First-principles data

| Crystal | Symmetry | System | Functional | Remark | Result |
|---|---|---|---|---|---|
| Ca$_4$Si$_2$Se$_7$S | #6 | - | r2SCAN meta-GGA | - | d$_{min}$(Se–first shell) 2.265 Å; distance from Se to its farthest first-shell neighbor 2.286 Å |
| InSbSeTe$_2$ | #12 | - | rVV10 | - | d$_{min}$(Se–first shell) 2.866 Å; distance from Se to its farthest first-shell neighbor 3.282 Å |
| Au$_2$Al$_2$SSe$_3$ | #5 | - | r2SCAN meta-GGA | - | d$_{min}$(Se–first shell) 2.351 Å; distance from Se to its farthest first-shell neighbor 2.449 Å |
| PtSSe | #12 | - | r2SCAN+D3(BJ) | - | d$_{min}$(Se–first shell) 2.499 Å; distance from Se to its farthest first-shell neighbor 2.509 Å |
| As4Se3Te3 | Cm | - | r2SCAN+D3(BJ) | - | d$_{min}$(Se–first shell) 2.503 Å; distance from Se to its farthest first-shell neighbor 3.011 Å |
| pyrite PdSe$_2$ | - | +2.25% biaxial strain in the (001) plane, other dimensions held | DFT (PBEsol) | doubtful: the k-mesh, or the interpolation on it, may be too coarse | d$_{min}$(Se–first shell) 2.446 Å |
| AsSeCl | #12 | - | rVV10 | - | d$_{min}$(Se–first shell) 2.590 Å; distance from Se to its farthest first-shell neighbor 2.618 Å |